According to r²SCAN+U, triclinic CoNi2SbO6 in P1 has an electrons per atom (filled shells, Sb 5p) of 1.0, a band centre from the valence band top (filled shells, Sb 5p) of -5.32 eV, an electrons per atom (filled shells, O 2p) of 5.1 and a band centre from the valence band top (filled shells, O 2p) of -3.22 eV.

At the r²SCAN+rVV10 level, rhombohedral Mo2NbTe4Se2 in R3m shows an electrons per atom (filled shells, Nb 4d) of 4.0, an electrons per atom (filled shells, Mo 4d) of 5.5, a band centre from the Fermi level (filled shells, Mo 4d) of -2.18 eV, an electrons per atom (filled shells, Te 5s) of 1.8, a band centre from the Fermi level (filled shells, Te 5s) of -11.18 eV and an electrons per atom (filled shells, Te 5p) of 4.0.